## monoclinic Gd$_{2}$O$_{3}$ (C2/m, monoclinic)
r2SCAN results
frequency of the lowest Γ-point optical mode: 41 1/cm